Calculated properties

We ran LAK on r2SCAN geometries on a Ga atom (bonded to 5 O; to 4 O without the defect; 2.37 Å from the defect) at interstitial H (charge -1; as a hydroxyl; nearest metals Zn at 2.4 Å, Ga at 2.4 Å, Zn at 2.4 Å, Zn at 2.6 Å and Ga at 3.2 Å) in amorphous gallium-zinc oxide (1:1 Ga:Zn) (remark: such values missed their lab check; a learned potential made the glass; metals trap two of the electrons; includes a lasting rearrangement of the glass) and found that its ⁷¹Ga quadrupole coupling constant (C_Q) is -25.7 MHz.
We ran B3LYP-D4/C-PCM on the fourth transition state in the aqueous cleavage of the Si-O bond of SiF3-OAl(OH)3⁻ (a cluster model of a silicate of Al) by F⁻ (3 further explicit waters, etchant at 1 mol/L, associative path; at this point: Si-O breaks) (remark: continuum solvation is poor at so high a charge) and found that its Si(central)–O(leaving) bond length is 2.758 Å and its abs(ν_imag) is 102 cm^-1.
We ran r2SCAN with a full core hole on an O atom (of a hydroxyl; neighbours Ga at 1.88 Å (which has 4 O), Zn at 2.09 Å (4 O), Zn at 2.39 Å (4 O); H at 0.974 Å; 0.97 Å from the defect) at interstitial H (charge +1; as a hydroxyl; nearest metals Zn at 2.6 Å, Ga at 2.6 Å, Zn at 2.7 Å, In at 2.8 Å and In at 3.2 Å) in a-InGaZnO4 cooled at a rate of 3 × 10¹² K/s (spectrum broadened by 1 eV, photon energies calibrated using the experimental ZnO peak) (remark: such values missed their lab check; a learned potential made the glass; includes a lasting rearrangement of the glass) and found that its O K-edge absorption onset at a cross section of 0.25 Mb is 533.89 eV, its spectral centroid Ec of the oxygen K-edge absorption in the range 528 to 548 eV is 539.44 eV, its O K-edge XANES peak energy (peak 1 of 2) is 536.1 eV and its photon energy of O K-edge absorption peak 2 of 2 is 540.7 eV.
When Ti in place of an interfacial Al atom in the NiAl(110)/Ru(0001) coincidence cell (0.93 nm² of interface per solute atom, supercell with 8:15 surface cells, rotation angle 30°, in-plane strains in Ru of -0.2% and -2.2%) is calculated with RPBE (remark: the same calculation in r2SCAN missed its lab check; an idealized interface, with no sites tried inside the Ru; the conductor would break within itself first), the Rice-Wang strengthening energy per solute atom (positive = strengthening, negative = embrittling), solute remaining on the NiAl surface is 0.16 eV.
We ran r2SCAN with semicore states on a Zn atom (bonded to 4 O at 1.94 to 2.17 Å) in amorphous oxide with a metal composition of In:Ga:Zn = 5:1:6 (defect-free, melt-quenched sample 7) (remark: such values missed their lab check; a learned potential made the glass; the sign means little, as η is near 1) and found that its C_Q(⁶⁷Zn) is 26.0 MHz.
When Pb replacing Al in ordered In0.125Al0.875N [Cm, #8] (ordered compound, not a random alloy, Wyckoff site 2a, 4 × N at d_avg = 1.91 Å) is calculated with r2SCAN, the nearest-neighbour Pb–N distance, charge state +1 is 2.11 Å, the displacement of Pb from the lattice site in charge state +1 is 0.01 Å, the nearest-neighbour Pb–N distance, charge state -1 is 2.27 Å and the displacement of Pb from the lattice site in charge state -1 is 0.13 Å.
We ran HSE06 on interstitial Cl in non-crystalline Ga-Zn oxide of metal ratio Ga:Zn = 1:5 (where at charge -1 it settles as chloride, Cl forming 2.35 Å and 2.47 Å bonds to Zn, Fermi level at the bottom of the conduction band, ½Cl2 as the reference state) (remark: a learned potential made the glass; not checked against measurements; one site in one model; includes a lasting rearrangement of the glass) and found that its defect formation energy, q = -1 is -0.86 eV.
We ran CCSD(T)//ωB97X-D3(BJ) on the gas-phase ligand exchange BCl2CH3 + Al(CH3)3 → BCl(CH3)2 + Al(CH3)2Cl (remark: not checked against measurements) and found that its reaction enthalpy ΔHr (298 K) is -97.2 kJ/mol.
When Hf_Mo near the a-HfO2/monolayer MoS2 interface (3.0 Å from interface 2 on the monolayer MoS2 side, 6-fold S-coordinated site) is calculated with r2SCAN+rVV10 (remark: one site in one model; a broken-symmetry spin state), the U_eff = E(q+1) + E(q−1) − 2E(q) at q = 0 is 0.50 eV and the U_eff = E(q+1) + E(q−1) − 2E(q) at q = -1 is 0.44 eV.
We ran r2SCAN with half a core hole on an O atom (of a hydroxyl; neighbours Ga at 1.93 Å (which has 4 O), Ga at 1.98 Å (5 O); H at 1.003 Å; 1.0 Å from the defect) at interstitial H (charge +1; as a hydroxyl; nearest metals Ga at 2.3 Å, Ga at 2.4 Å, Ga at 2.7 Å, Ga at 3.0 Å and Ga at 3.0 Å) in amorphous oxide with a metal composition of In:Ga:Zn = 1:4:1 (remark: such values missed their lab check; a learned potential made the glass) and found that its O K-edge NEXAFS onset shift referenced to the same atom without the defect is 1.65 eV and its centre-of-gravity shift of the O K-edge absorption spectrum with respect to the same atom in the defect-free cell is 1.19 eV.
When a 6-atom Re cluster on monolayer MoS2 (lowest form found, unreacted with the surface) is calculated with HSE06+D3(BJ)//r2SCAN+rVV10 (remark: the same calculation in r2SCAN+rVV10 missed its lab check; the intact adatom is only metastable), the average adatom–adatom binding energy per atom of the cluster, isolated-adatom reference (positive = attractive) is 2.83 eV.
When a Mg interstitial in TiAlN2 [I41/amd, #141] (atomically ordered alloy) is calculated with r2SCAN (remark: not checked against measurements; a lower, disordered structure isn't counted; it pushes an atom of Al off its site), the dissolution energy of Mg, referenced to bulk Mg is 8.56 eV.
When an In atom (bonded to 6 O at 2.09 to 2.35 Å) in amorphous indium-zinc oxide (2:1 In:Zn) (defect-free, melt-quenched sample 5) is calculated with LAK on r2SCAN geometries (remark: such values missed their lab check, which had only other elements; a learned potential made the glass), the C_Q(¹¹⁵In) is 158 MHz.
When the loss of one H atom from adsorbed CH3CH2I to the Ir(111) surface, leaving CH2CH2I* and H*, at a PF3 precoverage of 2.9 per nm² (1.03 nm² surface supercell) is calculated with harmonic transition-state theory on r2SCAN+rVV10//rev-vdW-DF2 (remark: the same calculation in rev-vdW-DF2 missed its lab check on clean surfaces' barriers), the log10 kf(200 °C) in s⁻¹ is 3.2, the log10 kf(300 °C) in s⁻¹ is 4.7, the log10 kf(400 °C) in s⁻¹ is 5.8 and the log10 of the backward rate constant in site⁻¹ s⁻¹ at 300 °C and unit coverages is 4.0.
We ran PBEsol on HSE06 geometries on an O vacancy with added S (charge +6; 1.1 Å into the amorphous In3GaZn2O8 from the interface; nearest its centre are S at 0.0 Å, O at 1.5 Å and O at 1.5 Å) in a stack of amorphous Al2O3 on amorphous In3GaZn2O8 (remark: atoms' shifts narrowly missed their lab check; one small model of the interface; includes a wider rearrangement of the stack; an unsure alignment; atoms move off their sites; the passivant doesn't stay bonded at the defect) and found that its mean initial-state O 1s core-electron binding energy shift (ΔCEBE) induced by the defect on 2 atoms lying 3.0 Å from its centre is 1.48 eV, its defect-induced initial-state O 1s core-level shift for one atom 3.2 Å from the defect center is 1.26 eV, its defect-induced initial-state Al 2p core-level shift for one atom 3.2 Å from the defect center is 1.24 eV, its defect-induced initial-state In 3d core-level shift for one atom 3.2 Å from the defect center is 1.60 eV, its defect-induced initial-state O 1s core-level shift for one atom 3.4 Å from the defect center is 1.08 eV and its defect-induced initial-state Al 2p core-level shift for one atom 3.6 Å from the defect center is 1.61 eV.
We ran HSE06 on Se on F's site in rutile MgF2 [P42/mnm] (remark: the carriers may be the host's own; a charge may not be stable; the host's gap may be too narrow; not checked against measurements) and found that its (+4/+3) thermodynamic transition level above the valence band edge is 0.98 eV and its (+4/+3) thermodynamic transition level below the conduction band edge is 8.49 eV.
When the Al(C2H5)3 adsorbate on the CoAl(110) slab with mixed Al–Co termination and a pre-existing adlayer of 4.4 CO units per nm² (0.91 nm² surface supercell) is calculated with rev-vdW-DF2 (remark: this method missed its lab check on clean surfaces; a bond is so stretched that an adsorbate may be little more than its pieces; a pose with a barely broken bond is lower; an adsorbed state may be short-lived; it may split as it lands), the ΔE_ads (negative for stable adsorption) is -1.45 eV and the change in adsorbate binding energy from the clean surface (positive = weakened, negative = strengthened) is 0.24 eV.
When an N atom (in C9H17HfN2; bonded to 2 C and Hf; one of 2 alike) of reacted HfCp(NMe2)3 (split into C9H17HfN2 (on Ge) and C2H6N (on Si)) on bare Si0.5Ge0.5(100) slab with surface dimers buckled in a p(2 × 2) pattern (surface coverage 0.82 nm⁻²) is calculated with r2SCAN ΔSCF on r2SCAN+rVV10 geometries (remark: not checked against measurements; one random arrangement of the alloy; other products may be lower), the nitrogen 1s core-electron binding-energy shift relative to N bonded to 2 C and Hf in gaseous HfCp(NMe2)3, averaged over 3 such atoms is 0.25 eV, the initial-state part of the N 1s shift relative to N bonded to 2 C and Hf in gaseous HfCp(NMe2)3, a mean over 3 such atoms is 1.60 eV and the final-state contribution to the N 1s core-level shift vs. N bonded to 2 C and Hf in gas-phase HfCp(NMe2)3, averaged over 3 such atoms is -1.35 eV.
We ran r2SCAN on r2SCAN+rVV10 geometries on one N2 molecule in SnO2 glass (diffusion bottleneck in a single cell, its center 1.64 Å from the closest atom of the guest-free glass, closest contact d(N–O) = 2.26 Å) (remark: not checked against measurements; a learned potential made the glass; for the intact gas, which may also react with the glass; what the saddle joins is unconfirmed; the top is approximate, as no saddle converged) and found that its percolation barrier for permeation through the glass, measured from the free gas is 3.96 eV and its migration barrier from the lowest-energy site to the highest saddle point on the most favorable path through the glass is 2.69 eV.
When dissociation of adsorbed Ti(CH3)Cl3 into Ti(CH3)Cl2* and Cl* on Al-terminated Al3Ti(110) is calculated with harmonic transition-state theory on r2SCAN+rVV10//rev-vdW-DF2 (remark: the same calculation in rev-vdW-DF2 missed its lab check on barriers; may include the slab's own magnetism), the log10 of the backward rate constant in site⁻¹ s⁻¹ at 300 °C and unit coverages is 9.9.
When the etch step (*Ge)2(*GeBr)GeBr + Cl(g) → (*Ge)2GeBrCl + *GeBr• (Cl• breaking the Ge-Ge dimer bond) on germanium (100)-(2×1) with a single bromine on each dimer atom (surface unit cell of 1.28 nm²) is calculated with r2SCAN+rVV10, the r(Ge-Cl) at the TS, bond formed is 2.21 Å, the Ge-Ge interatomic distance at the saddle point, a bond the reaction breaks is 2.81 Å and the lower bound on the imaginary-mode wavenumber of the transition state is 46 cm^-1.
We ran RPBE//rev-vdW-DF2 on the reaction SiCl4* → SiCl3* + Cl* on Si-terminated NiSi2(111) precovered with 5.2 Cl per nm² (1.15 nm² cell) (remark: not checked against measurements) and found that its reaction energy for separately adsorbed reactants and products is 0.39 eV.
When an O atom (bonded to 3 Si at 1.76 to 1.86 Å; 3.6 Å from the defect's centre; 3.5 Å into the amorphous SiO2 from the interface) at an O vacancy (charge +2; 2.0 Å into the amorphous SiO2 from the interface) in a stack of SiO2 on (11-20) 4H-SiC is calculated with PBEsol ΔSCF on HSE06 geometries (remark: atoms' shifts narrowly missed their lab check; one small model of the interface; atoms move off their sites; a final state kept from drawing electrons into an empty level), the O 1s binding energy shift relative to the average inside the defect-free amorphous SiO2 is 2.63 eV, the initial-state part of ΔEB(O 1s) w.r.t. the mean EB of interior sites in amorphous SiO2 with the defect absent is 3.48 eV and the O 1s CLS, screening part (ref. mean line inside defect-free a-SiO2) is -0.85 eV.
When the band of the bend of OH bonded to Si (mixed with the Si-O stretch of OH bonded to Si; motion of the slab's own bonds; one mode per cell) at the reacting site before the step O-H* + Hf(NEt2)4 → O-Hf(NEt2)3* + HNEt2 on SiO2(101) (α-cristobalite, 4.9 single silanols/nm²) (1.6 nm² supercell) is calculated with PBEsol (remark: not checked against measurements; rough, from few k-points), the integrated IR absorption intensity per cell, summed over both in-plane polarisations is 110 km/mol.
We ran HSE06 on Ge on Al's site next to Si on Al's site in α-Al2O3 [R-3c] (in its lowest form at each charge) (remark: the pair may not be bound; not checked against measurements) and found that its lowest principal value of the elastic dipole tensor for q = +2, EF = E_VBM (positive = expansive) is -6.1 eV, its intermediate principal value of the elastic dipole tensor (positive = expansive) for charge state +2, Fermi level at the VBM is -6.0 eV and its highest elastic dipole principal value for the defect with charge +2, Fermi level at the top of the valence band (expansion positive) is 10.4 eV.
We ran r2SCAN-D4//ωB97X-D3(BJ) on the product complex of the gas-phase abstraction Ru(acac)2(CO)2 + OH → Ru(CH3C(O)CHC(CH2)O)(acac)(CO)2 + H2O (doublet; acac: acetylacetonate) (remark: not checked against measurements) and found that its H(298 K) − ΣH(free reactants, 298 K) is -136.9 kJ/mol.
We ran r2SCAN on N on O's site in rutile GeO2 [P42/mnm] (net spin 1 μB at charge +4 and 0 μB at charge +3, in a metastable form at charge +3) (remark: it has rearranged away from the named sites; the same atoms are lower as another defect; one charge is never the lowest (negative U); one charge would lose its carrier to a band; such barriers missed their lab check, and real ones can be far lower) and found that its Eb,p (classical, CC diagram, q = +3 before capture) is 0.57 eV.
We ran HSE06-D3(BJ)//r2SCAN+rVV10 on the reaction O-H* + O-Ti(NMe2)3* → (O)2Ti(NMe2)2* + HNMe2 (later ligand exchange; following O-H* + Ti(NMe2)4 → O-Ti(NMe2)3* + HNMe2; the grafted Ti is bonded to one O and one OH of the surface) on hexagonal La2O3(0001) hydroxylated to 10.0 OH/nm² (surface cell area 1.20 nm²) (remark: not checked against measurements; other bonds change too) and found that its E_rxn to fully separated products is 0.00 eV.
When polar α-In2Se3-type monolayer Al2Se3 covered with a monolayer of ZrSe2 ((1×1)/(1×1) heterostructure, polar layer lattice-matched by strain, upon switching its polarization from away from to toward ZrSe2) is calculated with optB86b-vdW (remark: not checked against measurements; rough, as the gap is nearly or fully closed), the change in the electrostatic potential step ΔV (vacuum above minus vacuum below) is 3.089 V, the change in the valence band discontinuity ΔEv (ZrSe2 minus polar layer) is -1.370 eV, the change in conduction band offset (ZrSe2 CBM minus polar-layer CBM) is -1.335 eV and the shift in mean atomic-site electrostatic potential of ZrSe2 with respect to that of the polar layer is 1.356 V.
When the aqueous half-reaction [CeF3(H2O)5]⁺ + e⁻ ⇌ [CeF3(H2O)4] + H2O is calculated with ωB97M-V/SMD//B3LYP-D4 with 12 explicit outer waters (remark: the method's mean absolute error on like measurements is 0.19 V), the standard electrode potential relative to the standard hydrogen electrode (SHE) is 1.22 V.
When an O atom (bonded to 1 In, 2 Ga and 1 Zn; 3.32 Å from the defect) at an O vacancy (charge 0; the missing O was bonded to 2 Ga and 2 Zn; nearest metals Ga at 1.5 Å, Zn at 1.6 Å, Zn at 2.3 Å, Ga at 2.7 Å and Ga at 3.5 Å) in amorphous oxide with a metal composition of In:Ga:Zn = 1:3:6 is calculated with LAK on r2SCAN geometries (remark: such values missed their lab check; a learned potential made the glass), the ¹⁷O C_Q is -1.31 MHz.
We ran r2SCAN on O bound to a monovacancy in Re [P63/mmc, #194] (O at a site neighboring 3 Re) (remark: rough, from a coarse k-mesh) and found that its V_rel is -0.4 Å³.